According to r2SCAN meta-GGA, the (100) surface of Bi3MnNb12O36 [P1] (remark: perhaps lowered by a distortion) has a specific surface energy of 0.80 J/m².

At the r2SCAN+rVV10 level, KBa2O [Cmme] shows a net magnetization of 0.00 μB per atom.

According to r2SCAN meta-GGA, Fe2CoB2 [P4/mbm] has a theoretical density of 7.39 g/cm3, a formation energy with respect to competing phases of 25 meV atom⁻¹, a crystal binding energy relative to isolated atoms of 5.51 eV/atom and a total DOS at the Fermi energy of 0.51 per eV per atom.

According to r2SCAN meta-GGA, the (015) Zr3Mn4Si4 surface [Immm] has a work function Φ of 3.97 eV.